Computed values

With r2SCAN, we obtain for TiNbMo4 [P2/m, No. 10] a mean density of states in a window of roughly ±0.2 eV centred on EF of 0.753 states/eV per atom.
With PW91, we obtain for NiPdGeSi [Pmn21] a mean density of states in a window of roughly ±0.2 eV centred on EF of 0.297 states/eV per atom.
With rev-vdW-DF2, we obtain for a 2D form of NbMoS3Se (uniaxial strain of -1.5% parallel to the shortest primitive vector) a mean density of states in a window of roughly ±0.2 eV centred on EF of 0.496 states/eV per atom.
With revTPSS, we obtain for Li4Ag2ZnGe [R3m] a mean density of states in a window of roughly ±0.2 eV centred on EF of 0.256 states/eV per atom.